Compound; System; Theory; Remark; Result
clean TiN (100) facet; MoO2Br2 adsorbed, surface cell area 1.16 nm², p = 10 Pa; transition-state theory on optB88-vdW//r2SCAN+rVV10; not checked against measurements; log10 of the equilibrium fractional coverage by the intact molecule, ignoring reactions (250 °C) 0.0
a-HfO2 slab with 6.7 surface OH per nm²; "trichloro(cyclopentadienyl)hafnium adsorbed on a full inhibitor layer of bis(dimethylamino)dimethylsilane (bound by SiMe2(NMe2)2 + H* → SiC4H12N* + C2H7N; 1.7 per nm²), less one molecule per cell,, surface cell area 1.19 nm², p = 10 Pa"; transition-state theory on rev-vdW-DF2//r2SCAN+rVV10; "not checked against measurements; one patch of a glass that a learned potential made; with estimated vibrations"; log10 of the equilibrium fractional coverage by the intact molecule, ignoring reactions (250 °C) -7.0
Cu (111), bare; "MoCl5 adsorbed on a full inhibitor layer of butanethiol (bound by BuSH → C4H9S* + ½ H2; 6.1 per nm²), surface cell area 1.48 nm², p = 10 Pa"; transition-state theory on rev-vdW-DF2//r2SCAN+rVV10; "not checked against measurements; the adsorbed precursor is ionized, so this holds only at about one per cell; with estimated vibrations"; log10 of the equilibrium fractional coverage by the intact molecule, ignoring reactions (400 °C) -5.9
methylated amorphous SiO2 with 2.8 Si-CH3/nm² and 1.4 OH/nm² (model of SiOCH); Co(CO)3(NO) adsorbed, surface cell area 1.45 nm², p = 10 Pa; transition-state theory on r2SCAN+rVV10; "not checked against measurements; one patch of a glass that a learned potential made; the slab may have a lower form"; log10 of the equilibrium fractional coverage by the intact molecule, ignoring reactions (250 °C) -8.8